Calculated properties

According to r²SCAN+U, FeLa3O6 (space group Cmc21) has an elastic constant (C44) of 44.3 GPa, an elastic constant (C55) of 39.5 GPa and an elastic constant (C66) of 36.0 GPa.